We ran LAK on TaMoN in P4/nmm and found that its electronic density of states near the Fermi level (within about 0.4 eV) is 0.260 states/eV per atom.

When a neutral Cr vacancy in CrAl in Fd-3m (32 atoms per supercell) is calculated with mBJ (remark: doubtful: the moment doesn't fit the electron count, so bands are partly filled on this k-mesh), the total magnetic moment per cell is 4.35 Bohr magnetons and the largest local spin magnetic moment μ_spin is 2.191 Bohr magnetons.

When As at the Se position (next to 2 Ge and 1 Sn) in a sheet of SnGeSe2 (site fraction 1/16) is calculated with DFT-PBEsol (remark: doubtful: the result may have an error that comes from the set-up or the analysis), the mean dopant–neighbour distance over the 3 closest atoms is 2.632 Å.

We ran DFT-PBEsol on O substituting for N (site 2 of 2) in Hf2Ti3N4 in P-3m1 (1 in 16) and found that its electronic density of states near the Fermi level (within about 0.4 eV) is 0.480 states/eV per atom.

When the (010) face of RbNa4I5 in C2/m (film 4.6 angstroms in thickness) is calculated with r²SCAN+D3(BJ)-ATM (remark: doubtful: it includes the strain energy of another functional's geometry), the E_surf is 0.23 J m-2.

We ran r²SCAN+D3(BJ)-ATM+SOC on Si at the Al position (4-fold site) in La2Ag4ZnAl3 in C222 (site fraction 1/9) and found that its electronic density of states near the Fermi level (within about 0.4 eV) is 0.583 states/eV per atom.

We ran r²SCAN+SOC on the (100) face of YPd2Ge2 in I4/mmm (film 8.4 angstroms in thickness) and found that its electronic density of states near the Fermi level (within about 0.2 eV) is 0.550 states/eV per atom.

When the (001) face of V2TiO5 in Cmcm (film 14.6 angstroms in thickness) is calculated with DFT-PBEsol, the work function is 3.83 eV.